First-principles data

[r2SCAN meta-GGA] La3Ag4Sn2Ge2 [Immm]: imaginary part of the dielectric constant due to interband transitions at 0.5 eV = 27, imaginary part of the dielectric constant due to interband transitions at 0.75 eV = 15, imaginary part of the dielectric constant due to interband transitions at 1 eV = 16, imaginary part of the dielectric constant due to interband transitions at 1.25 eV = 19, imaginary part of the dielectric constant due to interband transitions at 1.5 eV = 23, imaginary part of the dielectric constant due to interband transitions at 2 eV = 19
[r2SCAN meta-GGA] SrTl2 [P6_3/mmc]: imaginary part of the dielectric constant due to interband transitions at 0.5 eV = 26, imaginary part of the dielectric constant due to interband transitions at 0.75 eV = 24, imaginary part of the dielectric constant due to interband transitions at 1 eV = 25, imaginary part of the dielectric constant due to interband transitions at 1.25 eV = 31, imaginary part of the dielectric constant due to interband transitions at 1.5 eV = 45, imaginary part of the dielectric constant due to interband transitions at 2 eV = 32
[r2SCAN meta-GGA] AuNpN [P4/nmm]: imaginary part of the dielectric constant due to interband transitions at 3 eV = 10, imaginary part of the dielectric constant due to interband transitions at 5 eV = 8.9
[r2SCAN meta-GGA] CaNbO3 [Pnma]: imaginary part of the dielectric constant due to interband transitions at 0.5 eV = 5.6, imaginary part of the dielectric constant due to interband transitions at 0.75 eV = 2.2, imaginary part of the dielectric constant due to interband transitions at 1 eV = 1.5, imaginary part of the dielectric constant due to interband transitions at 1.25 eV = 1.2, imaginary part of the dielectric constant due to interband transitions at 1.5 eV = 1.0, imaginary part of the dielectric constant due to interband transitions at 2 eV = 0.38
[r2SCAN meta-GGA] Zr3Zn4Se [I4/mcm]: imaginary part of the dielectric constant due to interband transitions at 0.5 eV = 44, imaginary part of the dielectric constant due to interband transitions at 0.75 eV = 31, imaginary part of the dielectric constant due to interband transitions at 1 eV = 32, imaginary part of the dielectric constant due to interband transitions at 1.25 eV = 35, imaginary part of the dielectric constant due to interband transitions at 1.5 eV = 31, imaginary part of the dielectric constant due to interband transitions at 2 eV = 21
[r2SCAN meta-GGA] SrNi2Sn2 [P4/nmm]: imaginary part of the dielectric constant due to interband transitions at 3 eV = 6.9, imaginary part of the dielectric constant due to interband transitions at 5 eV = 5.8
[r2SCAN meta-GGA] VNi4Zn3 [P4/mmm]: imaginary part of the dielectric constant due to interband transitions at 0.5 eV = 56, imaginary part of the dielectric constant due to interband transitions at 0.75 eV = 60, imaginary part of the dielectric constant due to interband transitions at 1 eV = 41, imaginary part of the dielectric constant due to interband transitions at 1.25 eV = 31, imaginary part of the dielectric constant due to interband transitions at 1.5 eV = 28, imaginary part of the dielectric constant due to interband transitions at 2 eV = 19
[r2SCAN meta-GGA] Mg5GaSn [P4/mmm]: imaginary part of the dielectric constant due to interband transitions at 3 eV = 15, imaginary part of the dielectric constant due to interband transitions at 5 eV = 2.1
[r2SCAN meta-GGA] SrCaPd [Pnma]: imaginary part of the dielectric constant due to interband transitions at 3 eV = 6.6, imaginary part of the dielectric constant due to interband transitions at 5 eV = 4.1
[r2SCAN meta-GGA] ordered CaAuAs0.5P0.5 [P-6m2]: imaginary part of the dielectric constant due to interband transitions at 3 eV = 14, imaginary part of the dielectric constant due to interband transitions at 5 eV = 7.2
[r2SCAN meta-GGA] CoRh2Zn [P4/mmm]: imaginary part of the dielectric constant due to interband transitions at 0.5 eV = 31, imaginary part of the dielectric constant due to interband transitions at 0.75 eV = 30, imaginary part of the dielectric constant due to interband transitions at 1 eV = 33, imaginary part of the dielectric constant due to interband transitions at 1.25 eV = 45, imaginary part of the dielectric constant due to interband transitions at 1.5 eV = 45, imaginary part of the dielectric constant due to interband transitions at 2 eV = 26
[r2SCAN meta-GGA] LaMg2SnSi [I4mm]: imaginary part of the dielectric constant due to interband transitions at 0.5 eV = 33, imaginary part of the dielectric constant due to interband transitions at 0.75 eV = 33, imaginary part of the dielectric constant due to interband transitions at 1 eV = 20, imaginary part of the dielectric constant due to interband transitions at 1.25 eV = 13, imaginary part of the dielectric constant due to interband transitions at 1.5 eV = 16, imaginary part of the dielectric constant due to interband transitions at 2 eV = 19